## monoclinic Cd6SeTe5 (Cm, #8)
GGA-PBEsol results
harmonic mean of the directional hole effective masses: 0.133 m_e
G_VRH: 14.23 GPa
isotropic Young's modulus in the Voigt–Reuss–Hill (VRH) scheme: 38.45 GPa
VRH Poisson's ratio: 0.351
longitudinal wave velocity of the polycrystalline aggregate: 3.269 km s⁻¹